Q: What does DFT-r2SCAN give for a substitutional ruthenium impurity at the Σ5 (310)[001] symmetric tilt grain boundary in face-centered cubic copper (40-site bicrystal (narrowest width 3.6 Å, GBs 12 Å apart) with one Ru per 0.20 nm² of GB, stretched normal to the GB plane at 0 K with the lateral cell vectors frozen) (remark: not checked against measurements; usually a few % past an instability)?
A: The highest normal stress reached in ideal tensile deformation is 18.7 GPa.

Q: What does HSE06 on r²SCAN geometries give for cadmium selenide (CdSe) (F-43m) (tensile loading in the [100] direction, uniaxial stress state) (remark: the same calculation in r2SCAN missed its lab check; in r2SCAN an instability sets in before the peak)?
A: The estimated ideal tensile strength σ_ideal at the r2SCAN peak-stress strain is 22.7 GPa.

Q: What does DFT-r2SCAN give for an ordered alloy with Nb substituting for 1 of 16 Mo atoms in molybdenum (Mo) (Im-3m) (uncharged Mo15Nb ordered cell, symmetry Pm-3m, pulled along [100] under uniaxial stress) (remark: not checked against measurements; earlier instabilities weren't tested)?
A: The ideal tensile strength (ITS, first local maximum in true stress) is 31.0 GPa and the critical engineering strain εc at peak tensile stress is 12.5 %.

Q: What does DFT-r2SCAN give for an ordered alloy with Ge substituting for 1 of 16 W atoms in tungsten (W) (Im-3m) (uncharged W15Ge ordered cell, symmetry Pm-3m, pulled along [100] under uniaxial stress) (remark: not checked against measurements; earlier instabilities weren't tested)?
A: The ideal tensile strength (ITS, first local maximum in true stress) is 25.6 GPa, the critical engineering strain εc at peak tensile stress is 15 % and the relative change in ideal tensile strength (ITS) compared with the undoped material is -20.7 %.

Task: estimate the rev-vdW-DF2 result for boron nitride (BN) (P63/mmc) (layered hexagonal structure, uniaxial tension along [2-1-10], other stresses relaxed) (remark: the same calculation in r2SCAN+rVV10 missed its lab check; in r2SCAN+rVV10 an instability sets in before the peak).
Answer: ideal tensile strength (ITS, first local maximum in true stress) 112.1 GPa

Q: What does HSE06 on r²SCAN geometries give for an ordered alloy with C substituting for 1 of 8 N atoms in aluminum nitride (AlN) (P63mc) (wurtzite-derived Al8N7C supercell, neutral, Cm, under [0001] uniaxial tension, remaining stresses fully relaxed) (remark: not checked against measurements; the structure may change to another form before the highest stress; the cell distorts with no load, and only one orientation of that was followed; earlier instabilities weren't tested)?
A: The estimated ideal tensile strength σ_ideal at the r2SCAN peak-stress strain is 40.2 GPa.

Q: What does RPBE give for beryllium selenide (BeSe) (F-43m) (tensile loading in the [100] direction, uniaxial stress state) (remark: the same calculation in r2SCAN missed its lab check; in r2SCAN an instability sets in before the peak)?
A: The ideal tensile strength (ITS, first local maximum in true stress) is 32.1 GPa.

Task: estimate the DFT-r2SCAN result for aluminum arsenide (AlAs) (F-43m) (uniaxial tension along [111] superimposed on a constant hydrostatic pressure of 8 GPa, other stress components relaxed, stress and strain relative to the hydrostatic state) (remark: not checked against measurements).
Answer: ideal tensile strength (ITS, first local maximum in true stress) 24.7 GPa and critical engineering strain εc at peak tensile stress 22.5 %

Q: What does HSE06 on r²SCAN geometries give for silicon carbide (SiC) (P63mc) (6H, uniaxial tensile stress along [10-10]) (remark: the same calculation in r2SCAN missed its lab check)?
A: The estimated ideal tensile strength σ_ideal at the r2SCAN peak-stress strain is 55.7 GPa.

Task: estimate the DFT-PBEsol result for an ordered alloy with P on 1 of 16 Ge sites in Ge (Fd-3m) (neutral Ge15P cell of symmetry R3m, in tension along [111], other stresses relaxed) (remark: not checked against measurements; earlier instabilities weren't tested).
Answer: ideal tensile strength (ITS, first local maximum in true stress) 11.9 GPa, critical engineering strain εc at peak tensile stress 17.5 % and relative change in ideal tensile strength (ITS) compared with the undoped material -12.4 %

Q: What does HSE06 on r²SCAN geometries give for an ordered alloy with Ga on 1 of 8 In sites in InP (F-43m) (neutral In7GaP8 cell of symmetry F-43m, in tension along [111], other stresses relaxed) (remark: not checked against measurements; a rough estimate, from a coarse k-mesh; earlier instabilities weren't tested)?
A: The estimated ideal tensile strength σ_ideal at the r2SCAN peak-stress strain is 12.0 GPa.

Q: What does DFT-PBEsol give for molybdenum phosphide (MoP) (P-6m2) (WC-type, uniaxial tension along [0001], other stress components relaxed) (remark: the same calculation in r2SCAN missed its lab check; in r2SCAN an instability sets in before the peak)?
A: The ideal tensile strength (ITS, first local maximum in true stress) is 51.7 GPa.

Q: What does RPBE give for silicon (Si) (P63/mmc) (hexagonal-diamond structure, in tension along [0001], other stresses relaxed) (remark: the same calculation in r2SCAN missed its lab check)?
A: The ideal tensile strength (ITS, first local maximum in true stress) is 18.5 GPa.

Q: What does DFT-r2SCAN give for nickel (Ni) (Fm-3m) (tensile loading in the [100] direction, uniaxial stress state) (remark: the same calculation in PBEsol missed its lab check; in PBEsol an instability sets in before the peak)?
A: The ideal tensile strength (ITS, first local maximum in true stress) is 39.7 GPa.

Task: estimate the HSE06 on r²SCAN geometries result for ZnO (P63mc) (wurtzite structure, under a constant hydrostatic pressure of 4 GPa, in tension along [0001], other stresses relaxed, stress and strain counted from the hydrostatic state) (remark: not checked against measurements).
Answer: estimated ideal tensile strength σ_ideal at the r2SCAN peak-stress strain 31.7 GPa

Task: estimate the DFT-PBEsol result for the Σ3 (111)[1-10] symmetric tilt grain boundary in fluorite NiSi2 (tensile test perpendicular to the GB plane at 0 K with fixed in-plane lattice parameters, 30-site bicrystal 3.8 Å wide at its narrowest, GBs 16 Å apart, E_cut = 450 eV) (remark: not checked against measurements; usually a few % past an instability).
Answer: highest normal stress reached in ideal tensile deformation 13.9 GPa

Task: estimate the DFT-r2SCAN result for pentatungsten trisilicide (W5Si3) (I4/mcm) (W5Si3-type, uniaxial tension along [001], other stress components relaxed) (remark: this method missed its lab check; in r2SCAN an instability sets in before the peak).
Answer: ideal tensile strength (ITS, first local maximum in true stress) 32.2 GPa and σ_ideal/E 0.085

Q: What does DFT-PBEsol give for ZrN (Fm-3m) (under a constant hydrostatic pressure of 4 GPa, in tension along [111], other stresses relaxed, stress and strain counted from the hydrostatic state) (remark: not checked against measurements; in r2SCAN an instability sets in before the peak)?
A: The ideal tensile strength (ITS, first local maximum in true stress) is 98.5 GPa and the critical engineering strain εc at peak tensile stress is 42.5 %.

Task: estimate the DFT-PBEsol result for the (20-21)[1-210] symmetric tilt grain boundary in hcp Ru (tensile test perpendicular to the GB plane at 0 K with fixed in-plane lattice parameters, 44-site bicrystal 2.7 Å wide at its narrowest, GBs 13 Å apart, E_cut = 450 eV) (remark: not checked against measurements; usually a few % past an instability).
Answer: highest normal stress reached in ideal tensile deformation 39.3 GPa

Task: estimate the RPBE result for ScN (Fm-3m) (in tension along [110], other stresses relaxed) (remark: the same calculation in r2SCAN missed its lab check; in r2SCAN an instability sets in before the peak).
Answer: ideal tensile strength (ITS, first local maximum in true stress) 39.7 GPa

Task: estimate the DFT-PBEsol result for germanium telluride (GeTe) (R3m) (polar rhombohedral, tensile loading along [10-1-1] with the other five stress components relaxed) (remark: the same calculation in r2SCAN missed its lab check; the functionals may not fail in the same way).
Answer: ideal tensile strength (ITS, first local maximum in true stress) 3.44 GPa

Task: estimate the RPBE result for a substitutional thorium impurity at the Σ5 (310)[001] symmetric tilt grain boundary in face-centered cubic iridium (44-site bicrystal (narrowest width 3.9 Å, GBs 14 Å apart) with one Th per 0.23 nm² of GB, stretched normal to the GB plane at 0 K with the lateral cell vectors frozen) (remark: not checked against measurements; usually a few % past an instability).
Answer: highest normal stress reached in ideal tensile deformation 21.4 GPa

Q: What does RPBE give for trinickel aluminide (Ni3Al) (Pm-3m) (L1_2 structure, uniaxial tension along [110], all other stress components relaxed) (remark: the same calculation in PBEsol missed its lab check)?
A: The ideal tensile strength (ITS, first local maximum in true stress) is 9.12 GPa.

Q: What does DFT-r2SCAN give for boron arsenide (BAs) (F-43m) (uniaxial tension along [111] superimposed on a constant hydrostatic tensile stress of 2 GPa, other stress components relaxed, stress and strain relative to the hydrostatic state) (remark: not checked against measurements)?
A: The ideal tensile strength (ITS, first local maximum in true stress) is 26.0 GPa and the critical engineering strain εc at peak tensile stress is 14.1 %.

Q: What does DFT-r2SCAN give for an ordered alloy with Mn on 1 of 8 Ga sites in GaAs (F-43m) (neutral Ga7MnAs8 cell of symmetry F-43m, in tension along [111], other stresses relaxed) (remark: not checked against measurements; earlier instabilities weren't tested)?
A: The ideal tensile strength (ITS, first local maximum in true stress) is 12.6 GPa, the critical engineering strain εc at peak tensile stress is 16.6 % and the relative change in ideal tensile strength (ITS) compared with the undoped material is -4.0 %.

Task: estimate the RPBE result for TiSi2 (P6222) (C40 structure, in tension along [2-1-10], other stresses relaxed) (remark: the same calculation in r2SCAN missed its lab check).
Answer: ideal tensile strength (ITS, first local maximum in true stress) 22.5 GPa

Q: What does DFT-r2SCAN give for Ni2Al3 (P-3m1) (D5₁₃ lattice, pulled along [0001], other five stress components held at zero) (remark: this method missed its lab check)?
A: The ideal tensile strength (ITS, first local maximum in true stress) is 24.5 GPa and the σ_ideal/E is 0.082.